Relaxed structures from a DFT study of these cases:
- C on O's site with added H near the interface of amorphous Al2O3 on amorphous InGa3Zn2O8
- C on O's site near the interface of amorphous Al2O3 on amorphous InGa3Zn2O8

They can include metastable forms and reference structures, such as a clean host or a free molecule. Learned potentials proposed many of the starting structures, and made any amorphous part.

A periodic cell (Al52CGa30In10O157Zn20, charge +3, net moment 1 μB), relaxed in r2SCAN:
270
Lattice="11 0 0 0 11 0 0 0 25.3497" pbc="T T T"
O 7.857 9.387 0.211
Ga 8.336 3.952 0.277
O 0.285 9.926 0.294
In 2.513 3.929 0.439
Zn 7.524 0.321 0.666
Zn 3.585 0.715 0.71
O 5.569 7.23 0.663
Ga 5.531 5.256 0.942
Ga 9.584 9.12 0.936
Ga 3.455 7.376 1.014
O 8.958 5.518 1.12
O 5.791 3.215 1.199
O 3.682 5.497 1.163
O 1.534 7.757 1.206
In 0.003 6.222 1.261
O 9.008 2.87 1.612
O 2.994 2.328 1.695
Zn 10.954 2.901 1.724
O 0.386 1.019 1.769
O 3.305 10.136 1.756
Zn 1.457 9.721 1.92
O 8.995 10.58 2.13
O 6.277 0.378 2.181
O 0.801 4.509 2.337
O 9.887 7.833 2.344
Ga 6.059 2.124 2.616
Zn 8.316 6.473 2.734
O 6.038 5.556 2.764
O 3.968 7.863 2.783
Ga 10.31 0.397 3.148
O 7.257 8.062 3.053
Zn 8.7 3.759 3.257
Ga 5.647 7.321 3.334
Ga 2.84 2.05 3.476
Ga 3.89 9.929 3.473
In 7.306 10.065 3.474
O 0.405 9.873 3.632
O 7.318 2.507 3.912
O 4.673 2.59 3.87
Zn 4.803 4.618 3.864
O 0.979 6.773 3.885
Ga 10.731 8.114 3.98
Ga 1.301 4.878 4.082
O 2.889 0.392 4.167
O 10.072 1.888 4.259
O 8.768 5.327 4.271
Zn 2.829 7.185 4.297
O 5.448 9.865 4.459
O 1.78 3.006 4.597
O 3.156 5.264 4.662
O 8.68 10.73 4.941
O 2.987 8.945 5.046
Ga 8.382 1.598 5.166
O 5.229 7.295 5.168
Zn 1.631 10.365 5.155
Ga 5.526 2.535 5.557
O 5.966 4.331 5.594
O 10.141 8.096 5.697
Zn 10.805 2.967 5.802
O 0.599 4.788 5.852
Ga 4.626 8.9 5.986
O 6.725 1.257 6.097
In 7.894 5.077 6.179
O 8.838 2.967 6.436
Zn 4.895 5.903 6.377
In 2.525 3.928 6.511
Zn 10.867 6.42 6.644
In 9.219 9.656 6.712
O 4.11 2.456 6.769
O 0.808 10.336 6.849
O 4.573 10.505 7.057
O 7.197 9.276 7.34
Ga 6.364 10.889 7.261
O 1.048 2.532 7.415
O 9.257 5.858 7.469
O 6.403 6.075 7.635
O 3.742 5.133 7.72
O 1.38 7.134 7.665
Zn 1.676 0.73 7.8
O 4.292 8.122 7.796
O 9.075 0.393 7.988
Ga 1.005 8.848 7.978
In 8.144 2.275 8.38
Ga 4.54 1.942 8.478
O 10.214 9.059 8.612
O 6.229 1.165 8.668
Zn 3.02 6.729 8.714
Ga 3.963 9.818 8.742
In 6.247 7.871 8.793
Ga 5.532 4.874 8.893
O 3.237 0.779 9.033
O 7.211 4.026 9.059
Ga 0.449 2.832 9.153
Zn 8.854 5.199 9.2
O 2.189 9.468 9.239
O 9.73 3.293 9.489
O 0.424 0.947 9.722
O 4.599 3.345 9.655
Ga 9.787 10.916 9.68
O 1.687 4.064 9.781
O 4.899 6.348 9.896
O 5.45 9.664 9.898
O 7.867 7.346 9.975
Ga 9.584 7.961 9.975
Zn 6.513 0.282 10.448
O 10.175 6.28 10.356
Zn 2.036 0.054 10.509
O 8.394 0.987 10.491
Ga 3.191 3.389 10.815
O 2.32 6.968 10.768
O 9.866 9.506 11.069
In 0.851 5.457 11.17
In 9.159 2.642 11.549
Zn 7.824 6.282 11.658
Ga 4.362 6.439 11.679
O 2.94 10.022 11.835
O 5.484 0.987 11.942
O 0.067 3.421 12.002
O 3.576 4.759 12.034
Ga 2.223 8.35 12.024
O 8.275 4.464 12.113
Ga 1.617 2.203 12.179
O 6.059 6.824 12.35
Zn 4.7 10.268 12.458
C 0.581 0.652 12.868
O 10.316 0.867 12.85
Ga 9.824 9.026 12.877
O 3.605 7.578 13.025
O 8.457 7.788 12.97
O 0.603 8.248 13.025
Ga 6.227 1.865 13.325
O 0.61 5.561 13.255
O 8.103 2.011 13.531
Ga 6.704 8.066 13.543
O 6.059 3.655 13.617
Zn 4.192 4.155 13.719
O 6.224 9.895 13.689
O 1.078 10.835 13.685
Al 7.854 4.104 13.79
O 1.393 2.683 13.949
Al 0.158 3.981 13.871
Al 0.655 6.96 14.274
O 9.574 9.941 14.466
O 9.513 3.967 14.57
Ga 9.323 0.856 14.655
O 7.481 5.593 14.77
Al 3.72 7.461 14.854
O 5.477 1.336 15.011
O 4.199 5.659 15.016
O 5.754 7.563 15.103
O 3.275 9.301 15.057
O 2.072 6.736 15.228
Al 1.868 10.379 15.202
O 10.298 7.21 15.336
Al 6.337 10.794 15.256
O 3.306 3.373 15.45
Al 5.868 5.731 15.632
Al 1.524 2.445 15.74
O 0.824 4.211 15.742
O 10.5 1.831 15.815
Al 2.535 5.057 15.803
Al 8.742 6.434 15.753
O 7.93 0.298 15.877
O 2.306 0.878 15.961
Al 9.907 8.916 15.957
Al 4.788 2.637 16.131
O 8.241 8.158 16.11
O 0.599 9.576 16.123
Al 9.795 3.484 16.359
O 5.834 4.058 16.448
O 5.679 9.758 16.483
Al 6.563 8.175 16.734
Al 4.007 9.341 16.702
O 8.114 2.786 16.942
O 8.982 5.102 16.925
O 4.002 7.617 16.939
O 6.672 6.327 17.183
Al 7.327 4.329 17.378
Al 7.977 1.128 17.466
O 4.361 1.885 17.632
O 2.593 5.229 17.551
O 1.59 2.514 17.7
O 2.883 10.157 17.659
Al 1.128 9.567 17.849
Al 2.722 0.99 17.908
Al 2.867 6.9 18.094
O 10.374 3.417 18.158
O 10.232 9.064 18.203
O 6.559 0.559 18.316
Al 1.245 4.273 18.344
O 1.439 7.897 18.261
O 6.866 8.51 18.449
O 9.382 0.742 18.474
Al 10.954 1.752 18.531
O 0.933 0.189 18.589
O 0.178 5.681 18.575
Al 9.517 5.018 18.928
Al 7.294 6.798 18.912
O 9.035 6.813 19.043
Al 10.788 7.386 18.979
O 7.533 4.738 19.086
Al 5.179 1.543 19.226
Al 6.406 10.046 19.355
Al 9.481 10.195 19.399
O 3.429 0.918 19.656
O 3.531 6.703 19.706
O 4.796 9.283 19.714
O 1.951 4.185 20.046
O 6.055 6.454 20.142
O 0.517 1.89 20.233
O 6.045 2.844 20.168
O 7.963 9.95 20.261
Al 1.031 0.141 20.487
Al 6.21 4.644 20.544
O 5.728 0.403 20.593
Al 4.84 7.719 20.577
O 2.147 9.717 20.587
O 9.846 4.702 20.657
O 0.192 7.475 20.707
Al 3.837 10.469 20.68
Al 2.988 5.434 20.798
O 10.461 10.354 20.821
Al 1.368 2.994 21.251
O 4.438 4.578 21.365
Al 0.096 5.798 21.549
Al 1.746 8.143 21.547
Al 6.66 1.698 21.558
O 6.365 8.446 21.744
O 1.858 6.228 21.888
O 3.643 8.134 21.869
O 8.342 2.36 21.963
O 7.258 4.873 22.032
Al 7.705 9.637 21.984
Al 8.931 4.208 22.104
O 1.081 0.424 22.272
O 2.759 2.452 22.259
O 0.472 3.969 22.385
O 3.953 10.909 22.484
Al 10.692 10.226 22.645
Al 4.206 3.392 22.674
O 7.051 0.117 22.758
O 9.841 5.966 22.824
O 9.175 9.081 22.787
O 5.684 2.441 22.861
O 0.883 8.845 23.049
Al 2.549 0.834 23.058
Al 6.648 5.769 23.438
O 5.055 6.341 23.393
Al 4.249 7.848 23.478
Al 5.414 10.834 23.517
Al 8.776 1.769 23.595
Al 9.335 7.46 23.578
O 10.065 0.574 23.924
O 9.328 3.607 23.935
O 7.652 7.113 24.031
O 5.519 9.094 23.961
Al 0.107 3.999 24.076
O 4.101 3.497 24.436
O 2.966 8.059 24.644
O 2.162 0.569 24.714
Al 5.747 2.586 24.777
O 6.712 4.613 24.831
Al 1.132 8.425 24.803
O 5.166 0.842 24.929
O 7.564 1.943 24.882
O 0.967 5.214 24.99
O 10.349 7.723 25.008
Al 6.666 8.206 25.047
O 0.599 2.645 25.104
Al 0.471 0.789 25.271

A periodic cell (Al52CGa30In10O157Zn20, charge +3, net moment 1 μB), relaxed in r2SCAN:
270
Lattice="11 0 0 0 11 0 0 0 25.3497" pbc="T T T"
O 7.822 9.386 0.218
Ga 8.31 3.924 0.3
O 0.253 9.926 0.288
In 2.51 3.931 0.412
Zn 7.451 0.326 0.68
Zn 3.594 0.703 0.71
O 5.586 7.19 0.702
Ga 9.54 9.127 0.929
Ga 5.517 5.261 1
Ga 3.393 7.359 1.05
O 5.789 3.241 1.244
O 3.654 5.491 1.187
O 8.871 5.512 1.157
In 10.92 6.216 1.23
O 1.476 7.743 1.215
O 2.992 2.342 1.694
O 8.99 2.868 1.663
Zn 10.935 2.923 1.705
O 0.344 1.034 1.76
O 3.251 10.159 1.792
Zn 1.411 9.706 1.907
O 8.902 10.579 2.136
O 6.181 0.391 2.197
O 9.797 7.81 2.323
O 0.727 4.541 2.362
Ga 5.968 2.133 2.671
Zn 8.233 6.446 2.797
O 3.883 7.879 2.825
O 5.941 5.558 2.861
Ga 10.222 0.426 3.099
O 7.172 8.039 3.195
Zn 8.643 3.705 3.32
Ga 5.543 7.316 3.426
Ga 2.752 2.071 3.462
Ga 3.792 9.941 3.523
In 7.17 10.061 3.481
O 0.292 9.863 3.562
O 4.578 2.573 3.948
Zn 4.71 4.597 3.938
O 7.214 2.487 3.984
O 0.909 6.795 3.973
Ga 10.633 8.117 3.953
Ga 1.225 4.895 4.104
O 2.793 0.424 4.174
O 9.949 1.84 4.29
O 8.641 5.274 4.346
Zn 2.756 7.224 4.406
O 1.69 3.002 4.604
O 5.317 9.935 4.558
O 3.059 5.26 4.724
O 8.469 10.725 4.973
O 2.838 9.018 5.139
Zn 1.469 10.455 5.072
Ga 8.24 1.563 5.234
O 4.997 7.359 5.233
O 9.919 8.02 5.624
Ga 5.352 2.495 5.676
O 5.797 4.295 5.715
Zn 10.687 2.935 5.79
O 0.478 4.733 5.865
Ga 4.482 8.997 6.104
O 6.59 1.298 6.302
In 7.753 5.011 6.261
Zn 4.73 5.936 6.412
O 8.763 2.905 6.49
Zn 10.668 6.365 6.537
O 0.271 10.333 6.524
In 2.39 3.897 6.552
In 8.946 9.564 6.652
O 3.925 2.397 6.918
O 6.898 9.235 7.234
O 4.359 10.557 7.308
O 0.926 2.466 7.476
O 9.134 5.844 7.518
O 1.244 7.146 7.457
Ga 6.179 10.899 7.469
O 6.275 6.16 7.624
Ga 0.77 8.842 7.563
Zn 1.078 0.589 7.734
O 3.583 5.153 7.752
O 4.078 8.08 7.912
O 8.692 0.26 8.054
In 7.96 2.221 8.412
O 10.081 8.976 8.447
Ga 4.415 2.017 8.635
O 1.909 9.961 8.589
Zn 2.743 6.678 8.677
In 6.173 7.899 8.843
O 6.022 1.172 8.877
O 7.127 4.05 8.852
Ga 5.477 4.957 8.876
Ga 3.751 9.642 8.933
Ga 0.337 2.791 9.233
Zn 8.813 5.042 9.209
O 9.594 3.183 9.532
O 0.141 0.869 9.648
O 4.576 3.502 9.667
O 1.585 4.065 9.75
Ga 9.475 10.913 9.714
O 5.375 9.662 9.847
O 3.009 1.185 9.927
Ga 9.549 7.952 9.859
O 4.955 6.373 9.999
O 7.789 7.714 10.102
O 9.909 6.239 10.396
Zn 1.151 10.348 10.434
O 1.926 6.895 10.522
O 8.181 0.9 10.625
Zn 6.319 0.169 10.663
Ga 3.155 3.699 10.806
O 10.217 9.523 10.94
C 2.605 1.8 10.971
O 2.83 9.633 11.033
In 0.596 5.372 11.174
In 9.206 2.496 11.685
Zn 8.078 6.34 11.71
Ga 4.71 6.412 11.814
Ga 2.24 8.089 11.884
O 0.077 3.437 11.97
O 5.207 0.919 12.094
O 8.304 4.421 12.071
O 3.628 4.871 12.1
O 6.327 6.854 12.465
Zn 3.81 10.675 12.47
Ga 1.202 1.384 12.582
O 10.396 0.935 12.745
Ga 10.032 9.153 12.844
O 3.701 7.587 12.899
O 8.683 7.9 12.92
O 0.745 8.269 13.017
O 0.629 5.588 13.251
Ga 6.211 1.776 13.375
O 2.098 10.894 13.351
O 8.08 2.001 13.548
O 6.081 3.606 13.562
Ga 6.931 8.242 13.557
Zn 4.232 4.09 13.735
O 6.629 10.03 13.738
Al 0.262 3.944 13.804
Al 7.904 4.057 13.758
O 1.493 2.623 13.881
Al 0.744 6.98 14.281
Ga 9.534 0.894 14.547
O 9.604 3.894 14.516
O 9.842 10.001 14.455
O 7.607 5.572 14.744
Al 3.861 7.48 14.786
O 4.32 5.681 14.953
O 3.494 9.287 15.026
O 5.608 1.331 15.109
O 5.873 7.602 15.06
Al 2.101 10.419 15.052
O 2.208 6.758 15.162
Al 6.571 10.821 15.297
O 3.407 3.382 15.437
O 10.428 7.237 15.379
Al 5.987 5.769 15.573
Al 1.611 2.438 15.707
O 0.952 4.225 15.659
Al 8.847 6.471 15.735
O 10.661 1.853 15.823
Al 2.639 5.081 15.773
O 8.165 0.33 15.886
O 2.428 0.881 15.969
O 8.354 8.209 16.031
Al 10.067 8.97 15.976
O 0.826 9.603 16.006
Al 4.901 2.665 16.142
Al 9.9 3.496 16.315
O 5.935 4.099 16.416
O 5.842 9.783 16.495
Al 6.698 8.196 16.702
Al 4.174 9.341 16.674
O 8.224 2.826 16.921
O 9.11 5.125 16.888
O 4.138 7.622 16.955
O 6.818 6.355 17.13
Al 7.436 4.372 17.331
Al 8.114 1.171 17.447
O 2.682 5.256 17.524
O 4.46 1.947 17.648
O 1.704 2.539 17.679
Al 1.313 9.608 17.736
O 3.08 10.171 17.663
Al 2.844 1.011 17.881
O 10.319 9.106 18.047
O 10.496 3.448 18.123
Al 2.972 6.923 18.082
O 1.541 7.94 18.21
O 6.677 0.606 18.299
Al 1.336 4.289 18.322
O 6.969 8.52 18.433
O 1.065 0.191 18.534
O 9.509 0.78 18.457
Al 0.081 1.768 18.465
O 0.281 5.714 18.55
Al 9.613 5.049 18.875
Al 7.375 6.802 18.898
Al 10.889 7.423 18.904
O 7.631 4.764 19.047
O 9.13 6.853 18.99
Al 5.279 1.573 19.214
Al 6.523 10.072 19.306
Al 9.584 10.212 19.323
O 3.532 0.938 19.648
O 3.57 6.73 19.725
O 4.929 9.283 19.776
O 1.996 4.194 20.045
O 6.101 6.428 20.095
O 0.602 1.879 20.187
O 6.114 2.874 20.174
O 8.067 10.027 20.22
Al 1.123 0.14 20.442
Al 6.277 4.662 20.524
O 5.813 0.427 20.581
O 9.899 4.743 20.615
O 0.27 7.519 20.646
Al 4.917 7.691 20.624
O 2.257 9.744 20.584
Al 3.938 10.512 20.691
Al 3.022 5.447 20.8
O 10.567 10.315 20.75
Al 1.383 3.003 21.237
O 4.476 4.599 21.377
Al 0.116 5.856 21.492
Al 1.807 8.163 21.525
Al 6.705 1.73 21.566
O 6.328 8.59 21.628
O 1.867 6.218 21.885
O 3.662 8.132 21.884
Al 7.732 9.686 21.925
O 8.389 2.379 21.968
O 7.316 4.883 22.026
Al 9.006 4.225 22.082
O 1.117 0.423 22.244
O 2.77 2.469 22.266
O 0.418 3.917 22.373
O 4.009 10.945 22.495
Al 10.731 10.231 22.588
Al 4.229 3.397 22.66
O 9.192 9.104 22.736
O 7.093 0.141 22.782
O 9.868 6.002 22.779
O 5.716 2.467 22.867
O 0.899 8.845 23.033
Al 2.572 0.84 23.051
O 5.132 6.443 23.343
Al 6.682 5.758 23.436
Al 9.338 7.487 23.534
Al 4.253 7.911 23.506
Al 8.782 1.774 23.601
Al 5.453 10.841 23.552
O 10.09 0.59 23.9
O 9.326 3.632 23.967
O 7.656 7.142 23.995
Al 0.104 3.988 24.069
O 5.462 9.143 24.097
O 4.11 3.527 24.428
O 2.167 0.565 24.709
O 2.943 8.027 24.668
Al 5.758 2.634 24.783
O 6.682 4.601 24.833
Al 1.108 8.415 24.793
O 5.187 0.885 24.948
O 7.579 1.968 24.909
O 0.942 5.213 24.992
O 10.324 7.726 24.988
O 0.614 2.648 25.11
Al 6.639 8.193 25.052
Al 0.467 0.787 25.253

A periodic cell (Al52CGa30In10O157Zn20, charge +4), relaxed in r2SCAN:
270
Lattice="11 0 0 0 11 0 0 0 25.3497" pbc="T T T"
Ga 8.282 3.889 0.232
O 7.793 9.368 0.219
O 0.268 9.892 0.28
In 2.51 3.914 0.405
Zn 7.303 0.274 0.561
O 5.529 7.207 0.633
Zn 3.587 0.649 0.68
Ga 9.545 9.11 0.894
Ga 5.531 5.272 0.963
Ga 3.451 7.354 1.018
O 8.877 5.471 1.103
O 5.82 3.237 1.192
O 3.671 5.466 1.181
In 10.927 6.196 1.184
O 1.511 7.705 1.195
O 3.025 2.296 1.645
O 9.002 2.837 1.583
O 0.399 0.997 1.733
Zn 10.946 2.875 1.672
O 3.317 10.078 1.757
Zn 1.463 9.652 1.877
O 8.983 10.515 2.132
O 6.259 0.38 2.228
O 0.728 4.512 2.324
O 9.849 7.785 2.294
Ga 6.07 2.143 2.604
Zn 8.253 6.442 2.703
O 6.023 5.579 2.81
O 3.942 7.811 2.861
Ga 10.319 0.345 3.074
Zn 8.723 3.769 3.187
O 7.234 7.999 3.188
Ga 2.865 1.994 3.412
Ga 5.61 7.309 3.524
Ga 3.883 9.855 3.485
In 7.303 10.023 3.451
O 0.408 9.823 3.59
O 4.671 2.611 3.859
O 7.308 2.564 3.925
Zn 4.782 4.631 3.871
Ga 10.672 8.094 3.925
Ga 1.255 4.858 4.045
O 0.931 6.753 4.025
O 2.933 0.359 4.163
O 10.068 1.823 4.193
O 8.825 5.301 4.25
Zn 2.785 7.175 4.418
O 1.765 2.938 4.513
O 5.444 9.726 4.48
O 3.115 5.217 4.647
O 8.657 10.701 4.931
Ga 8.386 1.562 5.096
O 2.964 8.95 5.144
Zn 1.596 10.385 5.11
O 5.128 7.193 5.364
Ga 5.594 2.538 5.505
O 9.969 8.034 5.606
Zn 10.916 2.81 5.67
O 6.006 4.341 5.654
O 0.611 4.661 5.857
O 6.714 1.181 5.992
In 8.015 4.991 6.148
Ga 4.607 8.889 6.063
In 2.608 3.875 6.346
O 8.911 2.86 6.412
Zn 10.852 6.401 6.44
O 4.178 2.475 6.749
Zn 4.992 5.765 6.654
In 9.238 9.651 6.661
O 0.587 10.471 6.704
O 4.581 10.507 7.135
Ga 6.371 10.911 7.25
O 1.329 7.343 7.293
O 1.282 2.339 7.368
O 7.228 9.304 7.41
O 9.417 5.666 7.467
Zn 1.945 0.567 7.835
O 3.471 5.195 7.785
O 6.593 5.945 7.761
Ga 0.899 8.991 7.798
O 4.412 8.146 7.972
O 9.178 0.291 8.086
In 8.401 2.21 8.379
Zn 2.834 7.01 8.374
Ga 4.692 2.113 8.474
O 6.372 1.27 8.594
O 10.189 8.973 8.62
In 6.382 7.852 8.838
O 2.175 9.843 8.804
Ga 0.742 3.176 8.87
Ga 4.03 9.901 8.881
O 3.563 0.911 9.274
Ga 6.305 4.861 9.268
Zn 9.375 5.086 9.272
O 10.099 3.026 9.436
O 7.798 3.911 9.424
O 4.939 3.591 9.496
Ga 3.592 4.854 9.818
Ga 9.421 10.642 9.778
O 1.938 3.947 9.892
O 8.018 7.238 9.985
Ga 9.761 7.812 10.009
O 5.617 9.733 9.969
O 5.279 6.153 10.106
O 10.597 6.243 10.274
O 2.724 6.593 10.292
Zn 6.504 0.526 10.451
O 8.386 1.037 10.5
O 0.656 0.86 10.593
O 9.779 9.402 11.094
C 1.584 1.189 11.154
Zn 3.563 0.807 11.29
In 1.175 5.386 11.375
In 9.175 2.741 11.625
Ga 4.21 6.676 11.711
O 3.392 9.937 11.671
O 5.338 1.226 11.828
Zn 7.677 6.43 11.751
O 3.522 4.882 11.886
O 10.904 3.752 12.04
Zn 5.234 9.473 12.013
O 8.066 4.584 12.104
O 5.914 7.536 12.229
O 9.936 1.029 12.828
O 8.503 7.787 13.04
Ga 9.873 9.067 12.953
Ga 2.389 9.198 13.035
O 3.341 7.526 13.106
O 0.62 8.348 13.108
Ga 5.952 2.035 13.333
O 0.902 5.611 13.434
O 7.793 2.211 13.545
Zn 4.009 4.365 13.617
O 5.851 3.828 13.668
O 6.312 9.997 13.685
Al 0.132 4.064 13.811
Al 7.734 4.155 13.781
Ga 6.854 8.195 13.764
O 1.591 10.808 13.756
Ga 0.408 1.14 13.867
O 1.314 2.69 13.959
Al 0.735 7.071 14.355
Ga 8.905 0.889 14.49
O 9.468 4.064 14.521
O 9.552 10.017 14.489
O 7.42 5.676 14.736
O 3.298 9.314 14.789
O 5.269 1.396 14.975
Al 3.741 7.588 15.027
O 4.147 5.769 15.068
O 5.738 7.615 15.143
O 10.302 7.255 15.348
Al 6.077 10.825 15.265
O 3.275 3.525 15.444
O 10.324 1.746 15.543
O 2.053 6.916 15.464
Al 2.128 10.417 15.484
Al 5.833 5.768 15.654
Al 8.751 6.451 15.711
O 7.696 0.335 15.83
Al 1.687 2.675 15.763
O 0.786 4.271 15.793
Al 2.492 5.208 15.837
O 2.296 1.069 16.005
O 8.217 8.199 16.039
Al 9.922 8.975 15.966
Al 4.738 2.728 16.119
O 0.616 9.636 16.096
Al 9.756 3.484 16.276
O 5.816 4.104 16.453
O 5.583 9.755 16.551
Al 6.584 8.217 16.749
O 8.083 2.779 16.883
O 8.945 5.113 16.882
O 3.992 7.688 17.068
O 6.661 6.369 17.187
Al 7.902 1.121 17.437
Al 7.325 4.325 17.359
O 2.807 10.202 17.365
O 4.351 1.946 17.621
O 2.586 5.246 17.589
Al 4.257 9.32 17.623
O 1.573 2.596 17.729
Al 1.061 9.587 17.815
Al 2.688 1.077 17.88
O 10.328 3.422 18.093
Al 2.803 6.907 18.131
O 10.186 9.086 18.13
O 9.398 0.774 18.346
Al 1.209 4.321 18.342
O 1.413 7.957 18.313
O 6.535 0.534 18.37
Al 10.937 1.792 18.518
O 0.134 5.713 18.526
O 6.85 8.522 18.483
O 0.941 0.222 18.551
Al 9.487 5.021 18.907
Al 7.259 6.785 18.921
O 9.001 6.822 19.048
Al 10.743 7.403 18.979
O 7.538 4.706 19.067
Al 5.175 1.514 19.196
Al 9.506 10.276 19.332
O 4.609 9.342 19.386
O 3.397 0.895 19.59
Al 6.434 9.971 19.56
O 3.496 6.758 19.739
O 1.901 4.252 20.057
O 5.994 6.381 20.095
O 0.497 1.911 20.214
O 6.032 2.798 20.164
O 8.052 10.229 20.251
Al 1.042 0.168 20.46
Al 6.181 4.608 20.516
O 5.61 0.355 20.609
O 9.853 4.688 20.63
Al 4.901 7.755 20.551
O 2.142 9.749 20.553
O 0.186 7.461 20.696
O 10.514 10.317 20.745
Al 3.824 10.484 20.695
Al 2.989 5.466 20.819
Al 1.343 3.023 21.229
O 6.275 8.788 21.19
O 4.411 4.541 21.346
Al 6.644 1.664 21.545
Al 0.102 5.796 21.548
Al 1.743 8.163 21.508
O 3.665 8.273 21.8
O 8.322 2.35 21.938
O 1.871 6.274 21.917
Al 7.65 9.636 21.883
O 7.232 4.855 22.002
Al 8.909 4.204 22.07
O 2.72 2.443 22.23
O 1.038 0.434 22.253
O 0.476 3.997 22.378
O 3.914 10.94 22.501
Al 4.181 3.352 22.638
Al 10.659 10.209 22.58
O 7.041 0.12 22.746
O 9.123 9.07 22.705
O 5.655 2.404 22.847
O 9.808 5.959 22.792
Al 2.499 0.838 23.046
O 0.859 8.85 23.017
O 5.049 6.433 23.248
Al 6.602 5.77 23.387
Al 4.221 7.923 23.43
Al 9.291 7.463 23.513
Al 5.397 10.836 23.496
Al 8.746 1.735 23.56
O 10.037 0.541 23.902
O 9.313 3.588 23.907
O 7.598 7.137 23.954
O 5.459 9.133 24
Al 0.083 3.97 24.057
O 4.079 3.475 24.405
O 2.936 8.03 24.625
O 2.151 0.536 24.705
Al 5.732 2.611 24.749
O 6.654 4.618 24.786
Al 1.111 8.4 24.764
O 7.547 1.968 24.862
O 5.222 0.826 24.958
O 0.941 5.183 24.977
O 10.303 7.713 24.96
Al 6.603 8.202 25
O 0.596 2.614 25.07
Al 0.45 0.752 25.235
